Simulation summary

Task: estimate the PET-OMat-S (machine-learned potential) result for a (001)-oriented surface of C54 titanium digermanide (10.9 Å thick layer).
Answer: surface energy per unit area 1.33 J m-2